Simulation summary

Calculations on an isolated H⁰–Si⁰ atom pair (lowest electronic state found, head-on collision, by centre-of-mass energy) with scalar-relativistic MP2 (remark: not checked against measurements) yield a classical turning point at 1000 eV of 0.1094 Å.

With scalar-relativistic r2SCAN, we obtain for an isolated H⁰–Ag⁰ atom pair (lowest electronic state found, head-on collision, by centre-of-mass energy) (remark: not checked against measurements) a classical turning point at 1 eV of 1.114 Å, a classical turning point at 3 eV of 1.036 Å, a classical turning point at 10 eV of 0.885 Å, a classical turning point at 30 eV of 0.705 Å, a classical turning point at 100 eV of 0.508 Å and a classical turning point at 300 eV of 0.3465 Å.

With scalar-relativistic PBE0, we obtain for an isolated Ca⁰–Sr⁰ atom pair (lowest electronic state found, head-on collision, by centre-of-mass energy) (remark: not checked against measurements) a classical turning point at 1 eV of 2.954 Å, a classical turning point at 3 eV of 2.303 Å, a classical turning point at 10 eV of 1.798 Å, a classical turning point at 30 eV of 1.442 Å, a classical turning point at 100 eV of 1.092 Å and a classical turning point at 300 eV of 0.818 Å.

With scalar-relativistic PBE0, we obtain for an isolated Co⁰–Tc⁰ atom pair (lowest electronic state found, head-on collision, by centre-of-mass energy) (remark: not checked against measurements) a classical turning point at 1000 eV of 0.600 Å and a classical turning point at 3000 eV of 0.4225 Å.

Calculations on an isolated pair of neutral Ca and Te atoms (lowest electronic state found, head-on collision, by centre-of-mass energy) with scalar-relativistic ωB97M-V (remark: not checked against measurements) yield a classical turning point at 1000 eV of 0.607 Å and a classical turning point at 3000 eV of 0.4148 Å.

With scalar-relativistic CCSD(T), we obtain for an isolated pair of neutral H and I atoms (lowest electronic state found, head-on collision, by centre-of-mass energy) (remark: not checked against measurements) a classical turning point at 1 eV of 1.153 Å, a classical turning point at 3 eV of 1.093 Å, a classical turning point at 10 eV of 0.962 Å, a classical turning point at 30 eV of 0.780 Å, a classical turning point at 100 eV of 0.544 Å and a classical turning point at 300 eV of 0.3613 Å.

Calculations on an isolated Rb⁰–Ir⁰ atom pair (lowest electronic state found, head-on collision, by centre-of-mass energy) with scalar-relativistic MP2 (remark: not checked against measurements; lacks spin-orbit coupling, which matters here) yield a classical turning point at 1 eV of 1.898 Å, a classical turning point at 3 eV of 1.794 Å, a classical turning point at 10 eV of 1.624 Å, a classical turning point at 30 eV of 1.423 Å and a classical turning point at 100 eV of 1.173 Å.

Calculations on an isolated C⁰–Bi⁰ atom pair (lowest electronic state found, head-on collision, by centre-of-mass energy) with scalar-relativistic r2SCAN (remark: not checked against measurements) yield a classical turning point at 300 eV of 0.685 Å, a classical turning point at 1000 eV of 0.4688 Å and a classical turning point at 3000 eV of 0.3095 Å.

With scalar-relativistic PBE0, we obtain for an isolated Ti⁰–Br⁰ atom pair (lowest electronic state found, head-on collision, by centre-of-mass energy) (remark: not checked against measurements) a classical turning point at 1 eV of 1.768 Å, a classical turning point at 3 eV of 1.696 Å, a classical turning point at 10 eV of 1.539 Å, a classical turning point at 30 eV of 1.324 Å, a classical turning point at 100 eV of 1.042 Å and a classical turning point at 300 eV of 0.794 Å.

Calculations on an isolated H⁰–Nb⁰ atom pair (lowest electronic state found, head-on collision, by centre-of-mass energy) with scalar-relativistic ωB97M-V (remark: not checked against measurements) yield a classical turning point at 1 eV of 1.209 Å, a classical turning point at 3 eV of 1.122 Å, a classical turning point at 10 eV of 0.949 Å, a classical turning point at 30 eV of 0.742 Å, a classical turning point at 100 eV of 0.519 Å and a classical turning point at 300 eV of 0.3344 Å.

Calculations on an isolated Zr⁰–Pd⁰ atom pair (lowest electronic state found, head-on collision, by centre-of-mass energy) with scalar-relativistic LDA (remark: not checked against measurements) yield a classical turning point at 1000 eV of 0.679 Å and a classical turning point at 3000 eV of 0.4804 Å.

With scalar-relativistic ωB97M-V, we obtain for an isolated Cs⁰–Os⁰ atom pair (lowest electronic state found, head-on collision, by centre-of-mass energy) (remark: not checked against measurements) a classical turning point at 300 eV of 1.022 Å, a classical turning point at 1000 eV of 0.766 Å and a classical turning point at 3000 eV of 0.564 Å.

With scalar-relativistic Hartree-Fock, we obtain for an isolated Ne⁰–S⁰ atom pair (lowest electronic state found, head-on collision, by centre-of-mass energy) (remark: not checked against measurements) a classical turning point at 1 eV of 2.134 Å, a classical turning point at 3 eV of 1.796 Å, a classical turning point at 10 eV of 1.301 Å, a classical turning point at 30 eV of 1.023 Å, a classical turning point at 100 eV of 0.776 Å and a classical turning point at 300 eV of 0.578 Å.

With scalar-relativistic r2SCAN, we obtain for an isolated pair of neutral Sc and Mo atoms (lowest electronic state found, head-on collision, by centre-of-mass energy) (remark: not checked against measurements) a classical turning point at 1000 eV of 0.575 Å and a classical turning point at 3000 eV of 0.3949 Å.

Calculations on an isolated Te⁰–Tl⁰ atom pair (lowest electronic state found, head-on collision, by centre-of-mass energy) with scalar-relativistic PBE0 (remark: not checked against measurements) yield a classical turning point at 300 eV of 1.043 Å, a classical turning point at 1000 eV of 0.781 Å and a classical turning point at 3000 eV of 0.573 Å.

With scalar-relativistic ωB97M-V, we obtain for an isolated Nb⁰–Tl⁰ atom pair (lowest electronic state found, head-on collision, by centre-of-mass energy) (remark: not checked against measurements; lacks spin-orbit coupling, which matters here) a classical turning point at 1 eV of 2.199 Å, a classical turning point at 3 eV of 2.067 Å, a classical turning point at 10 eV of 1.825 Å, a classical turning point at 30 eV of 1.554 Å and a classical turning point at 100 eV of 1.246 Å.